compound & space group & functional & bandgap calculated with the DD-RSH-CAM functional [eV] \\
\hline
AgCuAl2Te4 & P-4m2 & DD-RSH-CAM & 2.01 \\